DFT results

Crystal; Case; Theory; Remark; Result
H/Si0.5Ge0.5(100)-(2×1) (two H per dimer, one on each atom); reaction Si-H* + SiH4 → Si-SiH3* + H2, 1.22 nm² surface unit cell, gas-phase pressure of 10 Pa; transition-state theory on HSE06-D3(BJ)//r2SCAN+rVV10; "r2SCAN+rVV10 missed its lab check on sticking probabilities; one random arrangement of the alloy; other bonds change too; with estimated vibrations"; "log10 of net reaction events per site per second at 150 °C, disregarding competing reactions -21.1; log10 of net reaction events per site per second at 250 °C, disregarding competing reactions -16.6; log10 of net reaction events per site per second at 350 °C, disregarding competing reactions -13.5; log10 of net reaction events per site per second at 450 °C, disregarding competing reactions -11.2"
the gas-phase dissociation BH3(OMe2) → BH2(OMe2) + H; -; PBE0-D3(BJ)//ωB97X-D3(BJ); not checked against measurements; dissociation energy at 0 K 4.17 eV
gaseous tetrafluoroethylene (C2F4); "C atom (bonded to 2 F and C; one of 2 alike), one molecule in free space"; RPBE ΔSCF on r2SCAN+rVV10 geometries; -; "C 1s photoelectron peak position on a vacuum-referenced binding-energy scale calibrated with one experimental line 296.01 eV; C 1s chemical shift referenced to the carbon atom bonded to 4 H in the free CH4 molecule 5.17 eV"
aluminum incorporated on nickel sites at the Σ9 symmetric tilt GB (plane (221), rotation axis [1-10]) in CsCl-type NiAl; solute coverage of 4.06 nm⁻²; PBEsol + Landauer transport; "the same calculation in r2SCAN missed its lab check on pure metals' clean boundaries; a lower structure may exist; may not be converged"; "segregation-induced change in GB specific resistance -0.050 fΩ m²; specific resistance 1.01 fΩ m²; average reflection probability R 51.8 %; area-normalized Landauer conductance 0.5126 ×10¹⁵ S/m²"